formula & space group & system & method & mean transverse strain [%] \\
\hline
Al4PAs2Sb & R3m & +3% uniaxial strain along [0001] & DFT (r2SCAN) & -0.558 \\
Ga3AlP2Sb2 & P3m1 & -2% uniaxial strain along [11-20] & DFT (r2SCAN) & 0.424 \\
2H graphite (carbon) & - & ε_[1-100] = +2%, uniaxial & r2SCAN+rVV10 & -0.062 \\
2H-gallium(II) sulfide & - & ε_[0001] = -1.5%, uniaxial & r2SCAN+D3(BJ) & 0.117 \\
Ga4Re3MnSi4 & I4mm & ε_[110] = -1.5%, uniaxial & DFT (r2SCAN) & 0.372 \\
SrSb2SnO6 & R3 & ε_[0001] = +1.5%, uniaxial & DFT (PBEsol) & -0.050 \\
MgZnO2 & I41/amd & -0.8% uniaxial strain along [001] & DFT (r2SCAN) & 0.261 \\
IrKS2 & R3m & ε_[0001] = +3%, uniaxial & hybrid DFT (HSE06) & -0.464 \\
AlInP2 & P3m1 & ε_[0001] = -2.25%, uniaxial & DFT (r2SCAN) & 0.487 \\
B4PAsSb2 & R3m & ε_[11-20] = -0.5%, uniaxial & hybrid DFT (HSE06) & 0.069 \\
Al4Pt2Ru & R-3m & ε_[0001] = +2%, uniaxial & DFT (r2SCAN) & -0.525 \\
alpha-B & R-3m & +1.5% uniaxial strain along [11-20] & DFT (r2SCAN) & -0.235 \\
w-boron nitride & - & ε_[11-20] = -2.4%, uniaxial & DFT (r2SCAN) & 0.220 \\
GeSi3C4 & P-4m2 & ε_[001] = +3%, uniaxial & DFT (r2SCAN) & -0.679 \\
CoCs2S2F & P-3m1 & ε_[0001] = +0.75%, uniaxial & DFT (r2SCAN) & -0.160 \\
Cd4MgS2Se3 & R3m & ε_[0001] = -1.5%, uniaxial & DFT (r2SCAN) & 0.463 \\
SrCaAu2Ga2 & P-3m1 & +0.75% uniaxial strain along [1-100] & DFT (r2SCAN) & -0.241 \\
GeSi4C4Sn & I-4 & ε_[001] = +0.75%, uniaxial & DFT (r2SCAN) & -0.198 \\
Zn2HgMg2Se5 & R3m & ε_[11-20] = +1%, uniaxial & hybrid DFT (HSE06) & -0.319 \\
KGdTe2 & R-3m & -0.8% uniaxial strain along [0001] & DFT (PBEsol) & 0.215 \\
β-molybdenum digermanide & - & ε_[001] = +0.8%, uniaxial & DFT (r2SCAN) & -0.152 \\
CaBaAs2 & P-6m2 & ε_[1-100] = +1%, uniaxial & hybrid DFT (HSE06) & -0.263 \\
stannite Cu2CdSnS4 & I-42m & +1.2% uniaxial strain along [001] & DFT (r2SCAN) & -0.460 \\
Mg4RhPd2Au & R-3m & -2% uniaxial strain along [0001] & DFT (r2SCAN) & 0.485 \\